DFT results

According to GGA-PBE, Cu3Ni3SeS5 (P3m1) has a density of states within about 0.4 eV of the Fermi level of 0.535 states/eV per atom.

According to revTPSS, Ca_Y in L12 yttrium trialuminide (x_Ca = 12.5%) has a density of states within about 0.4 eV of the Fermi level of 0.318 states/eV per atom.

At the GGA-PBEsol level, a rutile stannic oxide(0 0 1) slab (4.8 Å thick layer) shows a surface energy of 2.2 J/m2.

At the GGA-PBE level, a sheet of TaS2 shows a density of states within about 0.4 eV of the Fermi level of 0.444 states/eV per atom.

According to GGA-PBE, a thin (112̄0)-oriented layer of TiCu (≈8 Å thick, Ti → W substitution at the outermost Ti sites) has a density of states within about 0.2 eV of the Fermi level of 1.005 states/eV per atom.

At the GGA-PBE level, monoclinic LaY₂LuO₆ (Cm, monoclinic) shows a volume of 14 Å³/atom.

At the GGA-PBE level, cubic Hg₃SI (Pm3̄m, cubic) (remark: doubtful) shows a density of states within about 0.4 eV of the Fermi level of 0.351 states/eV per atom.

According to GGA-PBEsol, a hexagonal Ni₂SbTe₂(112̄0) slab (P6₃/mmc, hexagonal) (3.9 Å thick layer) has a work function of 4.4 eV.